Calculated properties

According to optB86b-vdW, a sheet of HfZr2Se3Te3 (Cm) (1 layer) (remark: doubtful: it includes the strain energy of another functional's geometry) has an enthalpy of formation of -1.01 eV atom⁻¹. At the AM05 level, the (010) surface of GaAl3P2Sb2 (Cm) (6.2 Å film) shows an ionisation energy of 5.04 eV. According to hybrid DFT (HSE06), Sr2CoTaO6 (Fm-3m) has a theoretical maximum gap around the Fermi energy of 3.971 eV and a theoretical HOMO-LUMO energy gap ΔE$_{HL}$ of 3.971 eV. At the DFT (PBEsol) level, HfTa$_{4}$C$_{5}$ (110) (I4/m, no. 87) (10.0 Å film) shows an electron work function of 3.90 eV. At the DFT (r2SCAN) level, NdTe$_{2}$ (P4/nmm, no. 129) (remark: doubtful) shows a mean density of states in a window of roughly ±0.4 eV centred on E$_{F}$ of 0.649 states/eV per atom. According to DFT (PBEsol), TlCrVI$_{6}$ (11$\bar{2}$0) (P312, no. 149) (3.5 Å film) (remark: doubtful: a label or description may not fit the structure that was computed) has an E$_{surf}$ of 0.20 J m-2. According to DFT (r2SCAN), Ni2Cu3Al4In (Cm) has a density of 6.317 g cm⁻³, a mean distance to the closest neighbouring atom of 2.446 angstrom, a unit-cell parameter a of 12.16 angstrom, a cell parameter along the b axis of 4.071 angstrom, a unit cell dimension c of 6.765 angstrom and a lattice angle β of the conventional cell of 123.6 deg. According to MS1, Al-site Ni in beta-Al$_{2}$TiO$_{5}$ (Cmcm, no. 63) (8.33% Ni) has a cell spin magnetic moment of 1 Bohr magnetons. According to r²SCAN+SOC, Mo$_{4}$GaGeC$_{2}$ (P$\bar{6}$m2, no. 187) has a mean density of states in a window of roughly ±0.4 eV centred on E$_{F}$ of 0.548 states/eV per atom. At the HISS level, a neutral B interstitial defect in CaPtGa (P$\bar{6}$m2, no. 187) (36-atom cell) shows a mean density of states in a window of roughly ±0.4 eV centred on E$_{F}$ of 0.424 states/eV per atom. At the rev-vdW-DF2 level, Ge substituting for C (next to 3 Si and 1 Ta) in TaTi2SiC4 (P3m1) (1 in 16) shows a mean density of states in a window of roughly ±0.4 eV centred on E$_{F}$ of 0.252 states/eV per atom. According to rMS-RPBEl, ScInS$_{2}$ (11$\bar{2}$0) (P6$_{3}$/mmc, no. 194) (9.2 Å film) (remark: doubtful: it includes the strain energy of another functional's geometry) has an E$_{surf}$ of 0.46 J m-2.